## Zr2SiC [P63/mmc, hexagonal]
DFT-PBEsol results
atomic volume: 15.8 Å3/atom

## Cu2InGaS4 [I-42m, tetragonal], at 3 GPa
DFT-HSE06 results
atomic volume: 19.4 Å3/atom

## NiAu2CuSn4 [C2/m, monoclinic]
DFT-HSE06 results
atomic volume: 20.1 Å3/atom

## CaCu3Si2 [P6/mmm, hexagonal]
DFT-PBEsol results
atomic volume: 14.9 Å3/atom

## CdHfO3 [I4/mcm]
DFT-r2SCAN results
atomic volume: 12.7 Å3/atom

## Sc2Hf5ZrN8 [I4/mmm, tetragonal], at 2 GPa
PET-OMat-S (machine-learned potential) results
atomic volume: 11.6 Å3/atom

## ZrCuAl [Imma, orthorhombic], -3% uniaxial strain along [010]
DFT-r2SCAN results
atomic volume: 15.9 Å3/atom

## SrCa2N2 [P-3m1]
HSEsol results
atomic volume: 18.0 Å3/atom